DFT (PBEsol) predicts that GaAl2BAs4 in P3m1 has a lowest optical phonon frequency at Γ (imaginary shown as negative) of 52.19 cm-1.
r²SCAN+rVV10 predicts that TiSnPtSe6 in P312 has a lowest optical phonon frequency at Γ (imaginary shown as negative) of -86.88 cm-1.
HSE06 hybrid DFT gives KNa4F5 in R-3m a lowest optical phonon frequency at Γ (imaginary shown as negative) of 75.55 cm-1.
DFT (PBEsol) gives CdLuAsS in R3m a lowest optical phonon frequency at Γ (imaginary shown as negative) of 28.86 cm-1.